Q: What does hybrid DFT (HSE06) give for S_{N}-Zr_{Al} in wurtzite aluminum nitride (P6_3mc) (charge 0, spin 1, about C3v symmetry, nucleus: Al with 3 N at 1.85 to 1.87 Å and 1 S at 2.19 Å, 3.77 Å from the atom with the most spin, mean of 3 alike) (remark: the isotropic part lacks core polarization)?
A: The isotropic component of the aluminum-27 hyperfine interaction is 17.5 MHz and the ²⁷Al dipolar hyperfine coupling b (A_∥ = a_iso + 2b) is 1.47 MHz.

Q: What does hybrid DFT (HSE06) give for Cd_{Al} in α-alumina (charge +1, spin 1, about C3 symmetry, nucleus: Al with 6 O at 1.82 to 1.96 Å, 1.9 Å from the atom with the most spin, mean of 3 alike) (remark: the isotropic part lacks core polarization)?
A: The isotropic component of the aluminum-27 hyperfine interaction is -6.22 MHz and the ²⁷Al dipolar hyperfine coupling b (A_∥ = a_iso + 2b) is -0.26 MHz.